First-principles data

At the r2SCAN+rVV10 with PBEsol's Born charges and ε∞ level, perovskite BaTiO3 with 5 Hf for Ti in 8 formula units (one quasi-random cell, stress-free, space group Amm2, pseudocubic axes a ≤ b ≤ c, single domain at 0 K and fixed strain) (remark: this method missed its lab check; the cell is polar, so this may be a frozen ferroelectric's response) shows a lowest principal static permittivity of 42.8, a middle principal static permittivity of 46.3 and a highest principal static permittivity of 59.7.

According to RPBE-D3//r2SCAN+rVV10, La(iPrCp)3 adsorbed on α-cristobalite SiO2(101) with 4.9 single silanols per nm² (coverage 0.61 per nm², intact) (remark: the same calculation in r2SCAN+rVV10 missed its lab check) has an adsorption energy (negative if bound) of -1.32 eV.

According to r2SCAN+rVV10, a full inhibitor layer of (dimethylamino)trimethylsilane (bound by SiMe3(NMe2) + H* → SiC3H9* + C2H7N) on OH-terminated disordered RuO₂ layer on Ru(0001) at 3.8 OH/nm², modelling native ruthenium oxide (1.57 nm² cell, 2.5 molecules per nm²) (remark: one patch of a glass that a learned potential made) has a mean length of the Si-O bonds to the surface of 1.68 Å, a mean Bader charge of a molecule's largest adsorbed fragment of 0.88 e and a change in the cell's dipole moment from the uninhibited surface (positive if its positive end points outward) of 0.54 e Å.

According to HSE06 on r2SCAN geometries, the recoil ejection of H from the surface of HCl-treated Si(111) (starting termination of one H per top Si, uptake of 2.6 HCl per nm²) (kick along the outward normal to the H atom, which has 1 H-Si bond to the surface and lies 0.70 Å below the highest atom, 1.15 nm² cell at 0 K) (remark: the same calculation in r2SCAN missed its lab check on differences between elements' cohesive energies) has a frozen-atom removal energy (to take neutral H far away with every atom frozen) of 3.59 eV.

According to ωB97M-V//r2SCAN+rVV10, the reaction Mg(NH3)* + NH3(g) → Mg(NH3)2* at a top Mg atom (originally bonded to 5 F) on MgF2(110) (1.58 nm² cell) (remark: not checked against measurements; a state may be metastable) has a reaction energy of the ligand's uptake of -0.10 eV.

At the harmonic transition-state theory on rev-vdW-DF2 level, the formation of B* and Me-amd* from BN(C(CH₃)(NCH₃))(CH₃)* on the (111) facet of Rh (Me-amd: N,N'-dimethylacetamidinate) (remark: this method missed its lab check on barriers) shows a log10 of the forward rate constant in s⁻¹ (200 °C) of -2.3, a log10 of the forward rate constant in s⁻¹ (300 °C) of 0.3, a log10 of the forward rate constant in s⁻¹ (400 °C) of 2.2 and a log10 of the backward rate constant in s⁻¹ (300 °C, per site at unit coverages) of 8.6.

According to r2SCAN, substitutional Al on the Cu sublattice at the (211) twin boundary in θ-CuAl₂ (substituting on the most open Cu site, one antisite atom per 0.74 nm²) (remark: not checked against measurements) has a segregation energy from a substitutional site in bulk CuAl2 (negative if bound) of -0.02 eV.

According to r2SCAN, Cd-substituted wurtzite ZnO (16.7% cation-site substitution) (stress-free, one quasi-random Zn40Cd8O48 cell) (remark: not checked against measurements) has a lattice constant a of 3.298 Å and a lattice constant c of 5.286 Å.

According to r2SCAN with spin–orbit coupling + Boltzmann transport, CsCl-type RhAl (remark: the same calculation in r2SCAN missed its lab check) has a phonon-limited resistivity at 295 K of 4.19 μΩ cm, a phonon-limited resistivity at 373 K of 5.52 μΩ cm and a phonon-limited resistivity at 673 K of 10.4 μΩ cm.

According to RPBE at r2SCAN's lattice, a C_Si center in beta-Si₃N₄ (charge -2, C1 symmetry, local vibrational mode: the 2nd highest of 2 found about its light atoms, in a phonon gap) (remark: its lab check passed, but had no case like this; the defect has a further local mode, which wasn't calculated; may lie within the host's longitudinal optical band) has a harmonic wavenumber of 759 cm-1.

According to r2SCAN+rVV10, Tb-doped, O-deficient tetragonal HfO₂ (P42/nmc) with Tb on 12.5% of cation sites and compensating vacancies on 3.12% of O sites (stress-free, one quasi-random Hf28Tb4O62 cell) (remark: the tetragonal cell is distorted, and is tetragonal only on average) has a volume per cation site of 33.53 Å³.

According to RPBE on r2SCAN+rVV10 geometries, a single Pd atom on free-standing graphene with a single C vacancy (biaxial tension, 6%) (remark: the same calculation in r2SCAN+rVV10 missed its lab check) has a binding energy (at its deepest site, against the free atom, positive if bound) of 5.66 eV, an energy relative to the free atom (at the transition state for passing through) of -4.29 eV, an energy relative to an adatom on the pristine sheet (at its deepest site) of -4.63 eV and an energy relative to an adatom on the pristine sheet (at the transition state for passing through) of -3.26 eV.

At the r2SCAN level, Zn at the symmetric [11̄00] tilt grain boundary with (112̄4) boundary plane in hcp Ru (most stable interstitial site, one solute atom per 0.65 nm²) (remark: this method missed its lab check) shows a segregation energy from a substitutional site in bulk Ru (negative if bound) of 0.03 eV.

According to rev-vdW-DF2//r2SCAN+rVV10, the reaction O-[C2H6ClSi]* + MoCl5 → O-MoCl4* + [C2H6ClSi]Cl at a full inhibitor layer of dichlorodimethylsilane (bound by SiMe2Cl2 + H* → SiC2H6Cl* + HCl; 3.6 per nm²), less one molecule per cell, on OH-terminated amorphous Al₂O₃ (7.2 OH nm⁻²) (1.11 nm² cell) (remark: not checked against measurements; one patch of a glass that a learned potential made; the separated products may be too high; the slab has a lower form) has a reaction energy (from the separated reactants to the separated products) of -0.38 eV.

At the RPBE//rev-vdW-DF2 level, the fragmentation of adsorbed SiH₂CH₃ into CH₃ and SiH₂ adspecies on Si-terminated NiSi₂(111) (remark: not checked against measurements) shows a reaction energy (each species adsorbed separately) of 0.05 eV.

According to ωB97M-V//ωB97X-D3(BJ), the gas-phase dissociation GaMe(OMe) → Ga(OMe) + CH3 (remark: not checked against measurements) has a bond dissociation energy at 0 K of 0.85 eV.

At the RPBE//rev-vdW-DF2 level, SiH₄ on Si-terminated tetragonal MoSi₂(112) with 7.3 preadsorbed O atoms per nm² (1.24 nm² cell) (remark: the same calculation in rev-vdW-DF2 missed its lab check on clean surfaces; the surface itself rearranges; the layer rearranges into a lower form than its reference; the layer has a lower arrangement that the search missed; may include a further rebuilding of the surface) shows an adsorption energy (negative if bound) of 0.09 eV and a change in adsorption energy from the clean surface (positive if weaker) of -0.01 eV.

At the LAK on r2SCAN geometries level, an O atom (bonded to 2 In and 2 Zn; 3.98 Å from the defect) at interstitial H (charge +1; as a hydroxyl; nearest metals In at 2.6 Å, In at 2.7 Å, In at 2.9 Å, In at 3.0 Å and In at 3.2 Å) in amorphous oxide of In and Zn in the atomic ratio 5:1 (remark: such values missed their lab check; a learned potential made the glass) shows a quadrupole coupling C_Q of ¹⁷O of 2.29 MHz.

According to RPBE on rescaled r2SCAN geometries, a free-standing 0.48 nm diameter [110] nanowire of RuSi [Pm-3m] (6 atoms per repeat, as Ru3Si3) (remark: this method missed its lab check on elements' work functions; counted from a Fermi level inside its gap) has a work function of 4.30 eV.

At the r2SCAN level, B-doped Si (Fd-3m, 3.12 at.% substitutional B, 1.5×10²¹ cm⁻³) (periodic array of neutral dopants, at the undoped r2SCAN lattice) (remark: the same calculation in HSE06 missed its lab check) shows a change from spin-orbit coupling in the optical effective mass (undoped host with as many holes in rigid bands) of 1 %.

At the PBEsol + Boltzmann transport with a constant relaxation time level, Ba1 Pd1 Si1 [P2₁3] (r2SCAN structure) (remark: the same calculation in r2SCAN missed its lab check on Hall coefficients for a constant mean free path) shows an ordinary weak-field Hall coefficient at 295 K (negative if electron-like) of 12.7 ×10⁻¹⁰ m³/C.

At the r2SCAN level, cleavage on the (110) plane of NaCl [Fm-3m] (cut between atomic planes 1.98 Å apart, with Na and Cl outermost on both sides) (remark: on a k-mesh that may miss the band edges) shows a theoretical band gap (at a rigid opening of 1.05 Å) of 5.28 eV, a theoretical band gap (at a rigid opening of 1.4 Å) of 5.07 eV, a theoretical band gap (at a rigid opening of 1.9 Å) of 4.85 eV, a theoretical band gap (at a rigid opening of 2.6 Å) of 4.70 eV and a theoretical band gap (at a rigid opening of 3.6 Å) of 4.70 eV.

According to ωB97X-D3(BJ), gaseous SiHBr⁻ (doublet, anion of: bromosilylene) has a zero-point energy of 0.183 eV.

According to ωB97M-V//ωB97X-D3(BJ), the gas-phase dissociative electron attachment e⁻ + GaMe(OAc) → Ga(OAc) + CH3⁻ (remark: not checked against measurements) has a thermochemical threshold energy at 0 K of 0.96 eV.

At the r2SCAN level, orthorhombic Pca2_1 Hf₀.₅Zr₀.₅O₂ with La and Y on 3.12% and 3.12% of the cation sites and compensating V_O on 1.56% of the O sites (stress-free, one quasi-random Hf15Zr15LaYO63 cell, uniform polarization reversal with the polar and spacer layers swapping roles) (remark: not checked against measurements; another path to the same state is lower) shows a switching barrier of 69.4 meV per formula unit.

At the LAK on r2SCAN geometries level, an O atom (bonded to 3 Ga; 2.79 Å from the defect) at interstitial H (charge +1; as a hydroxyl; nearest metals Ga at 2.4 Å, Ga at 2.5 Å, Ga at 3.0 Å, Ga at 3.3 Å and Ga at 3.4 Å) in amorphous Ga2O3 (remark: such values missed their lab check; a learned potential made the glass) shows a quadrupole coupling C_Q of ¹⁷O of 3.78 MHz.

At the r2SCAN+rVV10 level, one ruthenium atom on free-standing monolayer 1H-MoTe₂ with one molybdenum vacancy (where it lands, in a periodic sheet of 62 atoms) shows a highest filled level relative to the vacuum (on the atom's side) of -4.69 eV and a lowest empty level relative to the vacuum (on the atom's side) of -4.11 eV.

At the B2GP-PLYP-D3(BJ)//ωB97X-D3(BJ) level, gaseous SiMe(SiH3) (name: methyl(silyl)silicon) (remark: not checked against measurements) shows a vertical ionization energy of 8.10 eV, an adiabatic ionization energy of 7.55 eV, a vertical electron affinity of 1.06 eV, an adiabatic electron affinity of 1.26 eV and an anion vertical detachment energy of 1.37 eV.

According to HSE06-D3(BJ) on r2SCAN+rVV10 geometries, an antiparallel bilayer of PtS2 on GaS sliding from AbbA BaC to AbbA CbA stacking (sites lettered from the bottom, anions in capitals, strained to a common lattice) (remark: not checked against measurements) has a change in the electrostatic potential step (vacuum above minus below) of -79.0 mV and a switchable 2D polarization (half the magnitude of the change in the vertical dipole per area) of 0.350 pC/m.

According to ωB97M-V/SMD//B3LYP-D4, the intermediate in the aqueous cleavage of the In-P bond of In(OH)2(H2O)-PH2 (a cluster model of InP) by acid hydrolysis with H3O⁺ (3 further explicit waters, etchant at 1 mol/L, hydrolysis; at this point: with the bond whole and no new group other than water on the metal) has a In-P Wiberg bond order (bond to the leaving group) of 0.57, an intrinsic atomic orbital charge on the central In of 1.51 e and an intrinsic atomic orbital charge on the leaving P of 0.23 e.

According to optB86b-vdW on r2SCAN geometries, W diffusing by the vacancy mechanism in C1 Nb1 [Fm3̄m] (on Nb's site, paired with a vacancy of Nb) (remark: the same calculation in r2SCAN missed its lab check) has an activation energy of diffusion at a fixed vacancy concentration of 4.63 eV.

At the harmonic transition-state theory on RPBE//rev-vdW-DF2 level, the surface reaction Ru(CH₃)Cl(CO)₃_ads + H_ads → RuCl(CO)₃_ads + CH₄_ads on Al-terminated RuAl(100) shows a log10 of the forward rate constant in s⁻¹ (200 °C, per site at unit coverages) of 0.3, a log10 of the forward rate constant in s⁻¹ (300 °C, per site at unit coverages) of 2.5, a log10 of the forward rate constant in s⁻¹ (400 °C, per site at unit coverages) of 4.0 and a log10 of the backward rate constant in s⁻¹ (300 °C, per site at unit coverages) of -7.7.